Q: What does DFT-r2SCAN give for InAs in #216 (tensile axis [111], superimposed isotropic tension held at 2 GPa, remaining stresses relaxed, with the hydrostatically expanded crystal as the stress and strain reference) (remark: not checked against measurements)?
A: The theoretical tensile strength, taken at the first true-stress peak is 8.03 GPa and the critical engineering strain ε$_{c}$ at peak tensile stress is 14.1 %.

Q: What does DFT-PBEsol give for PtAl$_{2}$ in #225 (C1 (fluorite) structure, pulled along [111] with a hydrostatic tensile preload held at 2 GPa, other stresses relaxed, stress and strain net of the preload) (remark: not checked against measurements; in r2SCAN an instability sets in before the peak)?
A: The theoretical tensile strength, taken at the first true-stress peak is 15.6 GPa and the critical engineering strain ε$_{c}$ at peak tensile stress is 30 %.

Task: estimate the DFT-r2SCAN result for substitutional S at the Σ9 (221)[1$\bar{1}$0] symmetric tilt grain boundary of fcc Cu (1 S per 0.39 nm² of GB, tension ⊥ GB, 0 K, fixed lateral cell, 80-site bicrystal, min. lateral size 5.1 Å, GB–GB distance 12 Å) (remark: not checked against measurements; usually a few % past an instability).
Answer: σ$_{ideal}$ (peak normal tensile stress) 11.9 GPa

Task: estimate the DFT-r2SCAN result for Co in #194 ([10$\bar{1}$1] tensile deformation with full transverse and shear relaxation) (remark: the same calculation in PBEsol missed its lab check; this functional wrongly puts hcp cobalt above fcc, which may make its peak early).
Answer: theoretical tensile strength, taken at the first true-stress peak 8.19 GPa

Task: estimate the DFT-r2SCAN result for Rh$_{2}$Si in #62 (Co$_{2}$Si prototype, b < a < c setting, [001] tensile loading, other stresses relaxed to zero) (remark: this method missed its lab check).
Answer: theoretical tensile strength, taken at the first true-stress peak 11.2 GPa and ideal strength to Young's modulus ratio 0.071

Task: estimate the DFT-r2SCAN result for NiAl in Pm-3m (in tension along [210], other stresses relaxed) (remark: this method missed its lab check; in r2SCAN an instability sets in before the peak).
Answer: theoretical tensile strength, taken at the first true-stress peak 26.2 GPa and ideal strength to Young's modulus ratio 0.155

Q: What does DFT-r2SCAN give for an ordered alloy with Ca substituting for 1 of 16 W atoms in W in #229 (W$_{15}$Ca cell in Pm-3m, no net charge, uniaxial-stress tension in [100], other stress components zero) (remark: not checked against measurements; earlier instabilities weren't tested)?
A: The theoretical tensile strength, taken at the first true-stress peak is 27.7 GPa, the critical engineering strain ε$_{c}$ at peak tensile stress is 15 % and the solute-induced relative change in the host's ideal strength in tension is -14.4 %.

Q: What does DFT-r2SCAN give for substitutional Hg at the Σ9 (221)[1$\bar{1}$0] symmetric tilt grain boundary of fcc Al (1 Hg per 0.48 nm² of GB, tension ⊥ GB, 0 K, fixed lateral cell, 80-site bicrystal, min. lateral size 5.6 Å, GB–GB distance 14 Å) (remark: not checked against measurements; a rearranged structure's, as it gave way in part first, so it may depend much on the loading steps; usually a few % past an instability)?
A: The σ$_{ideal}$ (peak normal tensile stress) is 7.6 GPa.

Task: estimate the DFT-r2SCAN result for an ordered alloy with Pb substituting for 1 of 16 Mo atoms in Mo in #229 (Mo$_{15}$Pb cell in Pm-3m, no net charge, uniaxial-stress tension in [100], other stress components zero) (remark: not checked against measurements; earlier instabilities weren't tested).
Answer: theoretical tensile strength, taken at the first true-stress peak 22.1 GPa, critical engineering strain ε$_{c}$ at peak tensile stress 12.5 % and solute-induced relative change in the host's ideal strength in tension -30.0 %

Q: What does DFT-r2SCAN give for an ordered alloy with Zr on 1 of 16 Ru sites in Ru in P63/mmc (neutral Ru15Zr cell of symmetry P-6m2, in tension along [0001], other stresses relaxed) (remark: not checked against measurements; run without spin, though a magnetic state lies lower at the highest stress; earlier instabilities weren't tested; the pure host has one before its peak)?
A: The theoretical tensile strength, taken at the first true-stress peak is 33.0 GPa, the critical engineering strain ε$_{c}$ at peak tensile stress is 11.2 % and the solute-induced relative change in the host's ideal strength in tension is -27.3 %.

Q: What does r2SCAN+rVV10 give for SnS$_{2}$ in #164 (1T phase, [0001] uniaxial tensile loading, remaining stresses relaxed to zero) (remark: this method missed its lab check)?
A: The theoretical tensile strength, taken at the first true-stress peak is 1.27 GPa and the ideal strength to Young's modulus ratio is 0.049.

Task: estimate the DFT-r2SCAN result for RuSi in #221 ([221] tensile deformation with full transverse and shear relaxation) (remark: this method missed its lab check; in r2SCAN an instability sets in before the peak).
Answer: theoretical tensile strength, taken at the first true-stress peak 22.7 GPa and ideal strength to Young's modulus ratio 0.103